| Crystal | Symmetry | Case | Theory | Result |
|---|---|---|---|---|
| Cd4S3Se | R3m | V_Se (q = 0) defect (site 1 of 2), 48-atom supercell | HSE12s | calculated widest gap near the Fermi level 1.758 eV; calculated gap between filled and empty levels 1.758 eV |
| Cl6LiRb2Ti | P-3m1 | V_Rb (q = 0) defect, 30-atom supercell | LC-ωPBE | calculated gap between filled and empty levels 0.000 eV; net spin moment of the cell 2 μB; largest spin moment on one atom 0.616 μB |
| Ti2NbGe6 | - | (001) film, about 14 Å thick ({0001} on the underlying hexagonal axes) | HISS | calculated band gap 0.00 eV |
| Cd2Pd3Y3Zn | Amm2 | - | PBEsol | calculated band gap 0.00 eV |
| Cr3Hf2N7Ti2 | R3m | As_N defect (site 6 of 7), 14.3% As doping | BLYP | density of states within about 0.4 eV of the Fermi level 0.421 states/eV per atom; spin polarisation near the Fermi level -18.66 %; net spin moment of the cell 4.963 μB; largest spin moment on one atom 2.336 μB |
| Ag3Au3CaLa2 | P-62m | - | r²SCAN | formation energy -0.58 eV per atom |
| Bi2CsKSr2 | P4mm | - | r2SCAN+rVV10 | calculated band gap 0.95 eV |
| Al2Ni5Pt | I4/mmm | - | r²SCAN | Poisson's ratio (Hill average) 0.288; longitudinal speed of sound in a polycrystal 5.991 km/s; transverse speed of sound in a polycrystal 3.271 km/s; elastic Debye temperature 478.3 K |